Simulation summary

| Formula | System | Theory | Remark | Result |
|---|---|---|---|---|
| the aqueous oxidation of the Si-Si bond of SiF-Si at a corner of a ten-atom cage cut from silicon and capped with H, as on a (111) face (a cluster model of silicon) by H2O2 | 3 further explicit waters, etchant at 1 mol/L, multistep oxidation | PBE0-D3(BJ)/SMD//B3LYP-D4 | this method missed its lab check; the change with temperature is unreliable | log10 of the Eyring rate constant per bond (s⁻¹) at 80 °C and 1 M etchant 0.2 |
| low-density non-crystalline InGaZnO₄ (mass density 5.24 g/cm³) | O atom (bonded to 1 In, 1 Ga and 1 Zn; 2.87 Å from the defect) at interstitial H (charge -1; as H on metal; nearest metals Ga at 1.6 Å, Ga at 1.8 Å, Ga at 2.6 Å, Zn at 2.7 Å and Zn at 3.4 Å) | DFT-r2SCAN | not checked against measurements; a learned potential made the glass; usually not the lowest form at this charge; without the cell's charged background, about 0.2 eV higher per unit of positive charge; with the core hole its sign may differ | initial-state contribution to the O 1s binding energy shift from the average over O atoms in the defect-free film -0.36 eV; O 1s binding energy shift in the initial-state approximation, relative to the same atom without the defect 0.05 eV |